At the r²SCAN+rVV10 level, orthorhombic IrCuS$_{4}$ (space group No. 65) shows a calculated bandgap energy of 0.00 eV.

At the HSE06+D3 level, ScSeCl (space group Pmmn) shows a calculated bandgap energy of 2.36 eV.

At the HSE06+D3(BJ) level, monoclinic C$_{12}$H$_{6}$S$_{6}$ (space group No. 15) shows a calculated bandgap energy of 1.75 eV.

According to LDA+U, cubic Cs$_{2}$AgRhF$_{6}$ (space group No. 225) has a calculated bandgap energy of 1.22 eV.

According to DFT (PBEsol), monoclinic Ta$_{6}$CuC$_{3}$S$_{6}$ (space group No. 12) has a calculated bandgap energy of 0.00 eV.

At the r²SCAN+D3(BJ) level, ReV₂S₆ (space group Cm) (under uniaxial strain of -0.75% in the [010] direction) shows a calculated bandgap energy of 0.00 eV.

According to r²SCAN+rVV10, tetragonal Hf$_{3}$Mn$_{2}$Ag (space group No. 123) (at 15 GPa) has a calculated bandgap energy of 0.00 eV.

At the r²SCAN+D3(BJ) level, trigonal W$_{2}$VSe$_{4}$Te$_{2}$ (space group No. 156) (-3% biaxial strain in the (0001) plane, other dimensions held) shows a calculated bandgap energy of 0.00 eV.